{"formula": "AuGa4Pd", "sg": "P4/mmm", "xc": "DFT-r2SCAN", "ε2^inter(0.5 eV)": 47, "ε2^inter(0.75 eV)": 36, "ε2^inter(1 eV)": 27, "ε2^inter(1.25 eV)": 18, "ε2^inter(1.5 eV)": 14, "ε2^inter(2 eV)": 12}